First-principles data

A vacancy of As next to interstitial H in zinc-blende GaAs (F-43m) (net spin 1 μB at charge +1 and 0 μB at charge 0) was studied in DD-r2SCAN (remark: one charge is never the lowest (negative U); one vibration describes it poorly; such barriers missed their lab check, and real ones can be far lower), where its height of the crossing point above the initial-state minimum in the configuration coordinate diagram, electron capture at q = +1 equals 0.14 eV.
the (CH3)2NNH2* → CH3N(CH2)NH2* + H* step on the (0001) facet of Ru precovered with 0.6 p-cymene per nm² (1.59 nm² cell, cymene: p-cymene) was studied in harmonic transition-state theory on rev-vdW-DF2 (remark: this method missed its lab check on clean surfaces' barriers; may be too fast, as any rise to the separated fragments isn't counted), where its log10(k<sub>f</sub>/s⁻¹) at 200 °C equals 7.6, its log10(k<sub>f</sub>/s⁻¹) at 300 °C equals 8.5 and its log10(k<sub>f</sub>/s⁻¹) at 400 °C equals 9.1.
the reaction HfH(cyclo[CCHCHCHCH])(NH)* → HfH(NH)* + cyclo[CCHCHCHCH]* on Hf/N-terminated HfN(100) was studied in optB88-vdW//rev-vdW-DF2 (remark: the same calculation in rev-vdW-DF2 missed its lab check; a much lower path may exist), where its activation energy (E<sub>a</sub>) relative to the adsorbed reactant state equals 2.16 eV.
Within ωB97M-V//r2SCAN+rVV10, the reaction Al(acnac)3* → Al vacancy + Al(acnac)3(g) (acnac = 4-iminopent-2-en-2-olate) at a top Al atom (originally bonded to 5 F) on α-AlF3(01-12) at its fivefold site (1.92 nm² cell) (remark: not checked against measurements; a state may be metastable) is found to have an energy change on desorption of the etch product of 4.57 eV.
oxygen vacancy in amorphous In–Al–O (In:Al = 2:1) was studied in HSE06 (relaxed in HSE06) (remark: a learned potential made the glass; not checked against measurements), where its σ<sub>sites</sub> of the minimum single-hop vacancy hopping barrier, q = +2 equals 0.29 eV.
Within optB88-vdW//rev-vdW-DF2, the formation of SiH<sub>2</sub>N(CH<sub>3</sub>)<sub>2</sub>* and H* from SiH<sub>3</sub>N(CH<sub>3</sub>)<sub>2</sub>* on the Co/Si-terminated CoSi(100) slab with N(CH<sub>3</sub>)<sub>2</sub> preadsorbed at a surface density of 3.4 nm⁻² (supercell area of 1.17 nm²) (remark: the same calculation in rev-vdW-DF2 missed its lab check on clean surfaces' barriers; the layer rearranges into a higher form than its reference, and a lower one may exist) is found to have a transition-state energy relative to the gas-phase reactant of -1.06 eV and a transition-state destabilisation relative to the clean surface, both energies referenced to the gas (positive = less stable) of 0.82 eV.
NH2NH adsorbed on Rh(211) precovered with 1.7 (MeCp) per nm² (1.78 nm² cell) was studied in r2SCAN+rVV10//rev-vdW-DF2 (remark: the same calculation in rev-vdW-DF2 missed its lab check on clean surfaces; the layer has a lower arrangement that the search missed; the clean surface was searched harder than the layer; the slab's lower magnetic state isn't used; the clean surface's cell may differ in width), where its change in adsorption energy relative to the clean surface (positive = weaker binding) equals 0.30 eV.
Within r2SCAN+rVV10, a gain peak (mostly the antisymmetric deformation of CH3 bonded to Si) in the infrared difference spectrum (after less before, reacting groups only, field normal to the surface, 20 cm-1 line width) of the step O-H* + SiMe3(NC4H8) → O-SiMe2(NC4H8)* + CH4 on (101) surface of α-cristobalite SiO<sub>2</sub> with 4.9 Q³ silanols/nm² (1.6 nm² surface cell) (remark: not checked against measurements; the product may have lower forms) is found to have a per-cell gain in infrared absorption intensity, given as that of one equally tall line of 5.6 km/mol.
Within r2SCAN+rVV10, a single phosphorus adatom on bare TiN(111) ending in Ti (remark: this method missed its lab check on barriers; the program warned about an electronic state; the slab's magnetism may be an artefact) is found to have a surface migration energy by the hopping mechanism, easiest direction of 0.255 eV.
Within B2GP-PLYP-D3(BJ)//ωB97X-D3(BJ), the gas-phase dissociation RuH(iPr-amd)(CO)2 → Ru(iPr-amd)(CO)2 + H (iPr-amd: N,N'-diisopropylacetamidinato) (remark: not checked against measurements) is found to have a BDE at 0 K of 2.84 eV.
Within r2SCAN+rVV10, the band of the bend of OH bonded to two Al (mixed with the bend of OH bonded to two Al and Zn; the 4th highest in wavenumber of 4 such; one mode per cell) at the reacting site after the step O-SiMe3* + ZnEt2 → O-ZnEt* + SiMe3Et (earlier: SiMe3(NMe2) binds at O-H and loses NMe2 as HNMe2) on OH-terminated α-Al<sub>2</sub>O<sub>3</sub>(0001) with 15.3 bridging OH nm⁻² (1.4 nm² surface cell) (remark: not checked against measurements; the product may have lower forms; less sure, as it couples to atoms that were held) is found to have an IR intensity per cell with the field normal to the surface of 0.4 km/mol.
A Zn atom (bonded to 4 O; 3.78 Å from the defect) at an O vacancy holding one H (charge +1; as H on metal; the missing O was bonded to 1 In and 3 Zn; nearest metals Zn at 1.8 Å, Zn at 1.8 Å, Zn at 2.0 Å, In at 2.4 Å and Ga at 3.6 Å) in amorphous In-Ga-Zn-O (In:Ga:Zn = 1:1:4) was studied in LAK on r2SCAN geometries (remark: such values missed their lab check; a learned potential made the glass), where its ⁶⁷Zn quadrupole coupling constant (C_Q) equals -22.6 MHz.